Calculated properties

tantalum monoxide (Fm-3m) by r2SCAN-L → DOS near E_F (about ±0.2 eV) 0.656 states/eV per atom, average electron speed at the Fermi level 7.752 10⁵ m/s
ordered Ba0.2Ca0.8Te (C2/m) by TM → hole effective mass (harmonic mean over directions) 0.351 mₑ